LDA predicts that hexagonal MgZrS2 (P63/mmc) (with the lattice vectors of MgZrSe2) has a computed minimum direct band gap of 0.765 eV.

SCAN gives tetragonal La2RhNiB2N2 (P-4m2) an E_form of -1.22 eV per atom.

vdW-DF gives orthorhombic FeNi3Ag (Cmcm) a magnetic moment of 0.92 μ_B/atom.

GW (G0W0@r2SCAN) gives Cd2Zn4S5Te (P3) (on the lattice of Mg2Zn4S5Te) a computed minimum direct band gap of 2.974 eV.

r²SCAN gives monoclinic HFeOSe (Pm) (under biaxial strain of -3% in the (010) plane) an electronic density of states near the Fermi level (within about 0.2 eV) of 0.187 states/eV per atom, a maximum spin magnetic moment on a single atom of 3.831 μ_B, a ΔE vs. the undeformed cell of 6.258 meV per atom and a mean biaxial stress (tension positive) of -2.432 GPa.

HSEsol gives Sn2Cd3Se2Te3 (Imm2) a computed energy band gap of 0.00 eV.

r²SCAN predicts that Y2TiAu6 (P6/mmm) has a spin polarization near the Fermi level of 5.02 % and a maximum spin magnetic moment on a single atom of 0.933 μ_B.

r²SCAN predicts that tetragonal Ba2Al7Sn (P-4m2) has an electronic density of states near the Fermi level (within about 0.2 eV) of 0.242 states/eV per atom.

AM05 predicts that tetragonal RhNiCu3Al5 (P4mm) has an electronic density of states near the Fermi level (within about 0.2 eV) of 0.314 states/eV per atom.

rSCAN predicts that TiCoPtAl (Pmma) has an electronic density of states near the Fermi level (within about 0.2 eV) of 0.609 states/eV per atom.

PET-OMat-S (machine-learned potential) gives tetragonal CdHgSi2P4 (I-4) a bulk modulus B of 75 GPa.

r²SCAN predicts that IrGa4Al (I4/mcm) (-3.6% biaxial strain in the (001) plane) has a length of lattice vector a of 6.205 Å, a c-axis lattice parameter of 9.890 Å, a calculated density of 8.689 g/cm3, a mean nearest-neighbor separation of 2.554 Å, a shortest center-to-vertex distance in the Ir coordination polyhedron of 2.472 Å and a distance from Ir to its farthest first-shell neighbor of 2.612 Å.

HISS predicts that tetragonal Sc2Ir4SnGe (P4/nmm) has an atomic volume of 15.5 Å³/atom.

GGA-PBEsol gives hexagonal Zr2FeN (P63/mmc) an atomic volume of 14.3 Å³/atom.

GFN1-xTB (tight binding) predicts that iridium (+1.5% [110]/[001] shear strain) has a ΔE vs. the undeformed cell of 1.434 meV per atom and a shear stress τ of 1.827 GPa.

PET-OMat-S (machine-learned potential) gives orthorhombic Mg4NiRhRu2Sb4 (I222) an atomic volume of 19.6 Å³/atom.